1. amorphous Ga-Zn oxide (Ga:Zn = 2:1), O atom (bonded to 2 Ga and 1 Zn at 1.81 to 2.01 Å), defect-free, quenched sample 3: r²SCAN with semicore states (remark: such values missed their lab check; a learned potential made the glass) ¹⁷O quadrupole coupling constant (C_Q) 5.57 MHz
2. amorphous In-Zn-O with In:Zn = 1:3, O atom (bonded to 1 In and 3 Zn; 3.24 Å from the defect) at an O vacancy holding two H (charge 0; as two H on metals; the missing O was bonded to 4 Zn; nearest metals Zn at 1.7 Å, Zn at 2.0 Å, Zn at 2.5 Å, Zn at 3.1 Å and Zn at 3.4 Å): r²SCAN (remark: such values missed their lab check; a learned potential made the glass; includes a lasting rearrangement of the glass) ¹⁷O quadrupole coupling constant (C_Q) -1.93 MHz, quadrupolar asymmetry 0.48
3. amorphous Ga-Zn oxide (Ga:Zn = 1:1), O atom (bonded to 2 Ga and 1 Zn; 2.85 Å from the defect) at interstitial H (charge -1; as H on metal; nearest metals Zn at 1.7 Å, Zn at 1.7 Å, Zn at 3.2 Å, Ga at 3.3 Å and Ga at 3.3 Å): r²SCAN (remark: such values missed their lab check; a learned potential made the glass; usually not the lowest form at this charge) ¹⁷O quadrupole coupling constant (C_Q) 5.75 MHz, quadrupolar asymmetry 0.30
4. amorphous In-Zn-O with In:Zn = 5:1, O atom (bonded to 3 In at 2.08 to 2.14 Å), defect-free, quenched sample 5: r²SCAN with semicore states (remark: such values missed their lab check; a learned potential made the glass; the sign means little, as η is near 1) ¹⁷O quadrupole coupling constant (C_Q) 4.27 MHz
5. amorphous In-Ga-Zn-O (In:Ga:Zn = 3:2:1), O atom (bonded to 1 In, 1 Ga and 1 Zn at 1.89 to 2.09 Å), defect-free, quenched sample 5: LAK on r²SCAN geometries (remark: such values missed their lab check; a learned potential made the glass) ¹⁷O quadrupole coupling constant (C_Q) 5.13 MHz
6. amorphous In-Ga-O with In:Ga = 1:5, O atom (bonded to 3 Ga at 1.88 to 2.06 Å), defect-free, quenched sample 5: LAK on r²SCAN geometries (remark: such values missed their lab check; a learned potential made the glass) ¹⁷O quadrupole coupling constant (C_Q) 2.87 MHz
7. amorphous Ga-Zn-O with Ga:Zn = 1:2, O atom (bonded to 1 Ga and 2 Zn at 1.87 to 1.96 Å), defect-free, quenched sample 5: LAK on r²SCAN geometries (remark: such values missed their lab check; a learned potential made the glass) ¹⁷O quadrupole coupling constant (C_Q) 3.37 MHz
8. amorphous In-Ga-O with In:Ga = 1:1, O atom (neighbours Ga at 1.83 Å (which has 4 O), Ga at 1.88 Å (4 O), In at 2.18 Å (6 O); 2.45 Å from the defect) at interstitial H (charge -1; as H on metal; nearest metals Ga at 1.5 Å, Ga at 2.6 Å, Ga at 2.9 Å, In at 2.9 Å and Ga at 3.0 Å): HSE06 on r²SCAN geometries (remark: such values missed their lab check; a learned potential made the glass; usually not the lowest form at this charge; includes a lasting rearrangement of the glass) ¹⁷O quadrupole coupling constant (C_Q) 4.63 MHz, quadrupolar asymmetry 0.56
9. amorphous In-Zn-O with In:Zn = 2:1, O atom (bonded to 3 In at 2.07 to 2.16 Å), defect-free, quenched sample 7: LAK on r²SCAN geometries (remark: such values missed their lab check; a learned potential made the glass) ¹⁷O quadrupole coupling constant (C_Q) 3.17 MHz
10. amorphous In-Ga oxide (In:Ga = 1:2), O atom (bonded to 3 Ga at 1.84 to 1.91 Å), defect-free, quenched sample 8: r²SCAN with semicore states (remark: such values missed their lab check; a learned potential made the glass) ¹⁷O quadrupole coupling constant (C_Q) 5.85 MHz
11. amorphous In-Zn-O with In:Zn = 1:2, O atom (bonded to 1 In and 3 Zn; 3.40 Å from the defect) at an O vacancy (charge +2; the missing O was bonded to 1 In and 3 Zn; nearest metals Zn at 2.5 Å, In at 2.8 Å, Zn at 2.9 Å, Zn at 3.0 Å and Zn at 3.1 Å): r²SCAN (remark: such values missed their lab check; a learned potential made the glass) ¹⁷O quadrupole coupling constant (C_Q) 1.95 MHz, quadrupolar asymmetry 0.56
12. amorphous Ga2O3, O atom (bonded to 3 Ga; 2.41 Å from the defect) at interstitial H (charge -1; as H on metal; nearest metals Ga at 1.6 Å, Ga at 2.0 Å, Ga at 2.7 Å, Ga at 2.9 Å and Ga at 2.9 Å): LAK on r²SCAN geometries (remark: such values missed their lab check; a learned potential made the glass; usually not the lowest form at this charge) ¹⁷O quadrupole coupling constant (C_Q) 5.27 MHz
13. amorphous In2O3, O atom (bonded to 4 In; 3.01 Å from the defect) at an O vacancy (charge +2; the missing O was bonded to 4 In; nearest metals In at 2.4 Å, In at 2.4 Å, In at 2.4 Å, In at 2.5 Å and In at 3.1 Å): LAK on r²SCAN geometries (remark: such values missed their lab check; a learned potential made the glass) ¹⁷O quadrupole coupling constant (C_Q) 0.50 MHz
14. amorphous In-Ga-Zn-O (In:Ga:Zn = 1:4:1), O atom (bonded to 1 In and 2 Ga at 1.79 to 2.11 Å), defect-free, quenched sample 3: r²SCAN with semicore states (remark: such values missed their lab check; a learned potential made the glass) ¹⁷O quadrupole coupling constant (C_Q) 4.29 MHz
15. amorphous Ga-Zn oxide (Ga:Zn = 5:1), O atom (of a hydroxyl; neighbours Ga at 1.82 Å (which has 4 O), Ga at 1.85 Å (4 O); H at 1.089 Å; 1.09 Å from the defect) at an O vacancy with two H 2.7 and 4.2 Å away (charge +2; as one H on metal and a hydroxyl; the missing O was bonded to 3 Ga; the metals nearest to the vacant site are Ga at 2.0 Å, Ga at 2.1 Å, Ga at 2.4 Å, Ga at 2.8 Å and Ga at 3.4 Å): r²SCAN (remark: such values missed their lab check; a learned potential made the glass) ¹⁷O quadrupole coupling constant (C_Q) 5.95 MHz, quadrupolar asymmetry 0.31
16. amorphous In-Ga-Zn-O (In:Ga:Zn = 5:1:6), O atom (bonded to 2 In and 2 Zn; 3.12 Å from the defect) at an O vacancy holding one H (charge -1; as H on metal; the missing O was bonded to 4 Zn; nearest metals Zn at 1.8 Å, Zn at 1.9 Å, Zn at 2.1 Å, Zn at 2.1 Å and Ga at 3.5 Å): HSE06 on r²SCAN geometries (remark: such values missed their lab check; a learned potential made the glass; it may ionize in a larger cell; metals trap two of the electrons, and in HSE06 such forms are almost never as stable as charge +1) ¹⁷O quadrupole coupling constant (C_Q) -1.81 MHz